Calculated properties

Pb2ZrNbO6 [Fm-3m], ε_biax = +2.4% in the (001) plane
functional: PET-MAD-S 1.6 (machine-learned potential)
volume: 14.3 Å³/atom

ordered Cs0.5K0.5Cl [Cmcm]
functional: GGA-PBEsol
calculated smallest direct gap: 4.566 eV

tetragonal hafnium oxide, ε_biax = -3.6% in the (001) plane
functional: GGA-PBEsol
lowest optical phonon at the zone centre (negative if imaginary): 119.5 cm⁻¹
mean electronic relative permittivity: 5.140
experiment: unstrained HfO2 (phase not stated): electronic permittivity 4 (refractive index squared)

W2Se3Te [P3m1], -1% biaxial strain in the (0001) plane
functional: HSE06@PBE
calculated smallest direct gap: 1.863 eV

Al2CS [R3m], +1% uniaxial strain along [1-100], other dimensions held
functional: PET-OMAD-S (machine-learned potential)
lowest optical phonon at the zone centre (negative if imaginary): 146.2 cm⁻¹

Al4Ga3BN8 [Pm]
functional: PET-OMat-S (machine-learned potential)
formation energy: -0.95 eV/atom

AuCuBi [P4/nmm]
functional: PET-OMat-S (machine-learned potential)
remark: doubtful: it relaxed to a cell whose proportions differ from the given one's by over 8%
volume: 20.2 Å³/atom

CsO3Cl [Pmn21]
functional: HSE06@PBE
calculated smallest direct gap: 6.971 eV